Simulation summary

- AlAg2NaF6 (Fm-3m), pressurized to 3 GPa: PBEsol+D3(BJ) reciprocal of the direction-averaged inverse hole effective mass 3.337 m0
- Mn2PbCl6 (P-31m), ε_[0001] = +1%, uniaxial: r²SCAN (remark: doubtful) reciprocal of the direction-averaged inverse hole effective mass 1.558 m0
- Zn2MgCd3Se5Te (Cm), [100]–[010] shear strain: +2.25%: GGA-PBEsol reciprocal of the direction-averaged inverse hole effective mass 0.216 m0, strain energy per atom 0.574 meV per atom, shear stress τ 0.304 GPa
- Zn2BaO3 (Cmmm): GGA-PBEsol (remark: doubtful) reciprocal of the direction-averaged inverse hole effective mass 0.860 m0
- C2H8ClN5O (P-1), ε_[001] = -4.5%, uniaxial: rVV10 (remark: doubtful: the cell isn't fully relaxed) reciprocal of the direction-averaged inverse hole effective mass 4.188 m0, strain energy per atom 2.475 meV per atom, uniaxial stress (tension positive) -1.813 GPa
- CaO2 (calcium peroxide) (Pa-3): TM reciprocal of the direction-averaged inverse hole effective mass 1.984 m0
- MgCdZn2O4 (R3m), +2% biaxial strain in the (11-20) plane: DFT-LDA reciprocal of the direction-averaged inverse hole effective mass 0.486 m0, strain energy per atom 6.377 meV per atom, mean in-plane normal stress in the tension-positive convention 4.213 GPa
- 15R-silicon carbide, ε_[1-100] = +0.8%, uniaxial: GFN1-xTB (tight binding) reciprocal of the direction-averaged inverse hole effective mass 1.094 m0, strain energy per atom 0.788 meV per atom, uniaxial stress (tension positive) 2.795 GPa [lab value: unstrained SiC (α, hexagonal, P63mc): hole mass = 1 m_e]
- AgScS2O8 (C2/m): GGA-PBEsol (remark: doubtful) reciprocal of the direction-averaged inverse hole effective mass 2.654 m0
- TiMg6O8 (Fm-3m): MS1 reciprocal of the direction-averaged inverse hole effective mass 2.056 m0
- Al4CO4 (Cmc21): r2SCAN+D4 (remark: doubtful) reciprocal of the direction-averaged inverse hole effective mass 5.146 m0
- AlGa2P3 (Cm): PBEsol+D3 reciprocal of the direction-averaged inverse hole effective mass 0.246 m0
- Cs2SeS2 (Cmc21), ε_[001] = -2%, uniaxial: r²SCAN reciprocal of the direction-averaged inverse hole effective mass 3.152 m0, strain energy per atom 0.907 meV per atom, uniaxial stress (tension positive) -0.358 GPa
- Cs2Rb2KCuSb2 (R-3m), +2% biaxial strain in the (10-10) plane, other dimensions held: r²SCAN (remark: doubtful) reciprocal of the direction-averaged inverse hole effective mass 1.784 m0
- BiHgSrNa (F-43m), (001) biaxial strain, ε = -3%: HSE (remark: doubtful) reciprocal of the direction-averaged inverse hole effective mass 0.159 m0
- C16H11BrO (P21/c): DFT-LDA reciprocal of the direction-averaged inverse hole effective mass 4.683 m0
- CI3F (Pnma), pressurized to 6 GPa: rVV10 (remark: doubtful) reciprocal of the direction-averaged inverse hole effective mass 0.794 m0
- NiPtTi2Si2 (R3m): LAK reciprocal of the direction-averaged inverse hole effective mass 1.056 m0
- In2Mg3O6 (R3m): LMBJ (remark: doubtful) reciprocal of the direction-averaged inverse hole effective mass 2.916 m0
- VLi3SSe3 (R3m): MS-B86bl (remark: doubtful) reciprocal of the direction-averaged inverse hole effective mass 1.841 m0
- VS2H (R3m), +2% uniaxial strain along [1-100]: r2SCAN-L reciprocal of the direction-averaged inverse hole effective mass 1.587 m0
- Mg2FeH6 (magnesium iron hexahydride) (Fm-3m): GGA-PBEsol (remark: doubtful) reciprocal of the direction-averaged inverse hole effective mass 6.803 m0
- CoLiCs2C6N6 (Fm-3m): r²SCAN reciprocal of the direction-averaged inverse hole effective mass 3.651 m0
- Sn2BaO5 (C2/m): GGA-PBEsol reciprocal of the direction-averaged inverse hole effective mass 4.817 m0
- ordered AlP0.2Sb0.8 (I-4), pressurized to 4.5 GPa: TASK reciprocal of the direction-averaged inverse hole effective mass 0.298 m0
- Cu4Sr4TeSSe4 (P-1): GGA-PBEsol reciprocal of the direction-averaged inverse hole effective mass 0.329 m0
- PbSrCl6 (R-3m): DFT-LDA (remark: doubtful) reciprocal of the direction-averaged inverse hole effective mass 2.896 m0
- C18H10Cl2O2S2 (P-1), at 4.5 GPa: rVV10 (remark: doubtful: the cell isn't fully relaxed) reciprocal of the direction-averaged inverse hole effective mass 2.624 m0
- LiLa2FeO6 (R-3): LDA+U (remark: not the ground state; doubtful) reciprocal of the direction-averaged inverse hole effective mass 1.368 m0
- Hf7Ca2O16 (R-3): r²SCAN reciprocal of the direction-averaged inverse hole effective mass 3.459 m0
- ordered AlAs0.25Sb0.75 (R3m): GGA-PBEsol reciprocal of the direction-averaged inverse hole effective mass 0.181 m0, Voigt–Reuss–Hill shear modulus 30.37 GPa, Hill-averaged Young's modulus 77.35 GPa, single-crystal elastic constant C11 101.9 GPa, single-crystal elastic constant C12 35.96 GPa
- AlRbSe2O8 (P-3m1): HSE (remark: doubtful) reciprocal of the direction-averaged inverse hole effective mass 1.978 m0